Simulation summary

formula & symmetry & case & theory & surface energy [J/m^2] \\
\hline
La₂O₂Te & I4/mmm & (1 0 3) slab & r2SCAN & 0.68 \\
Tc₃Sc₂Si₄ & P2₁/c & (2 1 1̄) slab & r2SCAN & 1.99 \\